Within GGA-PBE, a monoclinic Ag₂CdSn(010) slab (P2₁/m) (4.8 Å thin film) is found to have a surface formation energy of 0.48 J/m2.

Within GGA-PBE, a tetragonal YScN₂(110) slab (P4/mmm) (11.8 Å thin film) is found to have a surface formation energy of 0.91 J/m2.

Within GGA-PBEsol, the (110) surface of Ba3Sr (Fm-3m) (13.7 Å film) is found to have a surface formation energy of 0.37 J/m2.

a trigonal AuCuSn₂(112̄0) slab (P312) (7.3 Å thin film) was studied in PET-OMAD-S (machine-learned potential), where its surface formation energy equals 0.73 J/m2.

In experiments on Ag (Fm-3m), the mean surface energy is 1.1 J/m² (at the melting point). Within GGA-PBEsol, a 4H-elemental silver(0001) slab (P6₃/mmc) (11.8 Å thin film) is found to have a surface formation energy of 0.98 J/m2.

Within GGA-PBEsol, a hexagonal lead(II) sulfide(112̄0) slab (P6₃mc) (8.2 Å thin film) is found to have a surface formation energy of 0.35 J/m2.

Within MACE-MPA-0 (machine-learned potential), an alpha-germanium monotelluride(112̄0) slab (R3m) (10.4 Å thin film) is found to have a surface formation energy of 0.31 J/m2.

a rhombohedral PdPtTe₂(112̄0) slab (R3m) (4.0 Å thin film) was studied in LDA (remark: doubtful: it includes the strain energy of another functional's geometry), where its surface formation energy equals 0.86 J/m2.